{"formula": "Nb2Mo3", "sg": "C2/m", "case": "(010) surface, 13.5 Å film", "xc": "r²SCAN", "workfunction [eV]": 4.47}
{"formula": "HfSTe", "sg": "P63mc", "case": "sheet, 1 layer", "xc": "PBE+D3(BJ)", "cleavage energy E_cl [J/m²]": 0.42}
{"formula": "CoIrNi2Si8", "sg": "C2/m", "xc": "PET-OMat-S (machine-learned potential)", "volume [Å^3/atom]": 13.7}
{"formula": "InGa2AlSb4", "sg": "Cm", "xc": "DFT-LDA", "remark": "doubtful: it includes the strain energy of another functional's geometry", "enthalpy of formation [eV atom⁻¹]": -0.09}
{"formula": "NbSe2Te2W", "sg": "P-6m2", "case": "Cu_i⁰, relative to the pure elements, supercell of 24 atoms", "xc": "PET-OMAD-S (machine-learned potential)", "remark": "doubtful: it includes the strain energy of another functional's geometry", "ΔE_f [eV]": 0.22}
{"formula": "GaYO3", "sg": "R-3c", "xc": "LAK", "remark": "doubtful: it includes the strain energy of another functional's geometry", "enthalpy of formation [eV atom⁻¹]": -3.00}
{"formula": "PtCuGaAs", "sg": "P3m1", "xc": "GGA-PBEsol", "density of states within about 0.2 eV of the Fermi energy [states/eV per atom]": 0.362, "average Fermi velocity [10⁵ m/s]": 7.050}
{"formula": "HfO4Sn", "sg": "Cmmm", "case": "(100) facet, 6.8 Å thick film", "xc": "SevenNet-0+D3(BJ) (machine-learned potential)", "surface energy γ [J/m²]": 1.06}